Simulation summary

compound  case  method  remark  result
Ru(acac) adsorbed on Ru(0001)  acac: acetylacetonate  r2SCAN+rVV10//rev-vdW-DF2  the same calculation in rev-vdW-DF2 missed its lab check  E_f (vs. Ru(s), CH4(g), H2O(g), H2(g)) 5.57 eV
MoH(CO)2_ads on molybdenum (110)  -  RPBE//rev-vdW-DF2  the same calculation in rev-vdW-DF2 missed its lab check  E_f (vs. Mo(s), CH4(g), H2O(g), H2(g)) 2.40 eV
interstitial O in a-InGaZnO4 at a reduced density of 5.24 g/cm³  at a site where it rests at charge 0 as a peroxide ion, with O bonded to Zn at 1.96 Å, Zn at 2.10 Å, In at 2.23 Å, and O bonded to Zn at 2.01 Å, In at 2.32 Å, Fermi level at the conduction band minimum, against ½O2  r2SCAN  a learned potential made the glass; not checked against measurements, and a related check on crystals missed; one site in one model  energy of formation for charge state 0 0.68 eV; energy of formation for charge state -2 -1.03 eV
CH2C(O)CHC(CH2)O adsorbed on Rh(111) already carrying 3.0 I adatoms per square nanometre  slab cell with a surface area of 1.01 nm²  RPBE//rev-vdW-DF2  the same calculation in rev-vdW-DF2 missed its lab check on clean surfaces  formation energy relative to CH4(g), H2O(g) and H2(g) 7.75 eV; change in adsorbate binding energy from the clean surface (positive = weakened, negative = strengthened) 0.62 eV